First-principles data

## CaCoSb$_{2}$(100) (P4/nmm), slab thickness = 8.5 Å
GGA-PBEsol results
surface energy: 0.8 J m-2

## InO (indium monoxide) (I4/mmm), indium-site lead, Pb doping level: 25%
r²SCAN results
lattice parameter a: 3.996 Å
lattice parameter c: 10.00 Å
⟨d$_{NN}$⟩ (dopant site, 4-fold coordination): 2.307 Å
lattice volume change on a per-atom basis: 9.668 %

## Ag4SnSiS2Te4 (Cm)
r2SCAN+D3(BJ) results
remark: doubtful: it includes the strain energy of another functional's geometry
ΔE$_{mix}$ vs. Cmc21 Ag$_{2}$SnSTe$_{2}$ and Cmc21 Ag$_{2}$SiSTe$_{2}$: -4.567 meV atom⁻¹

## Sr$_{3}$Ga$_{4}$(100) (Immm), slab thickness = 10.7 Å
HSE results
vacuum work function: 3.0 eV

## Bi$_{2}$Se$_{2}$Te, 2D form
HSE results
remark: doubtful
electron affinity χ: 4.4 eV

## La$_{2}$Ru$_{2}$Ga$_{2}$C, slab model of the (100) surface, film thickness ~13 Å, plane indexed on the ordered lattice, In replacing the outermost Ga atoms
GGA-PBEsol results
average nearest-neighbor distance: 2.295 Å
thickness excluding van der Waals radii: 11.87 Å
distance from a substituted site to the nearest host atom in the film: 2.678 Å

## ordered In$_{0.8}$Ga$_{0.2}$P$_{0.4}$Sb$_{0.6}$ (P1)
r²SCAN results
theoretical E$_{LUMO}$ − E$_{HOMO}$: 0.028 eV

## ScCuSe2 (C2/m), (110) surface, 11.1 Å film
r²SCAN results
valence band maximum below the vacuum level: 5.4 eV

## BiSb$_{3}$Se$_{6}$ (P2$_{1}$/m)
HSE results
theoretical electronic band gap: 0.8 eV

## Y$_{3}$O (P6$_{3}$22), neutral oxygen self-interstitial, supercell of 24 atoms
GGA-PBEsol results
N(E) within ~0.4 eV of E$_{F}$: 1.048 states/eV per atom

## IrRh$_{3}$Cu$_{3}$ (P6$_{3}$/m), neutral vacancy on the iridium sublattice, supercell of 28 atoms
GGA-PBEsol results
N(E) within ~0.4 eV of E$_{F}$: 1.078 states/eV per atom

## YScAgZn(110) (F$\bar{4}$3m), slab thickness = 4.9 Å
PET-OMAD-S (machine-learned potential) results
surface energy: 1.0 J m-2